LAK on r2SCAN geometries predicts that InGaZnO4 (space group R3m) with 4% Hf substitution on the In sublattice (4.9×10²⁰ cm⁻³) (crystal with Ga and Zn in separate layers, periodic array of neutral dopants, at the undoped r2SCAN lattice, site symmetry 3m, no spin-orbit coupling) (remark: not checked against measurements; another form is close in energy, and other methods may prefer it) has a mean energy of the Hf d level in the conduction band (above the valence band edge) of 5.18 eV, a bottom of the Hf d level in the conduction band (above the valence band edge) of 4.88 eV, a top of the Hf d level in the conduction band (above the valence band edge) of 5.55 eV, a filling of the Hf d level in the conduction band of 0.0 % and a share on Hf of the Hf d level in the conduction band of 37 %.